DFT results

compound & symmetry & functional & remark & result \\
\hline
Al6GaIn3As6Sb4 & C2, monoclinic & hybrid DFT (HSE06) & - & energy of mixing ΔE_mix (reference states: Ga2Al3As3Sb2 and In2Al3As3Sb2, both in space group I-4m2) 0.624 meV/atom \\
Zn4CdMg3O8 & C2, monoclinic & hybrid DFT (HSE06) & doubtful: it includes the strain energy of another functional's geometry & formation energy per atom -1.9 eV per atom \\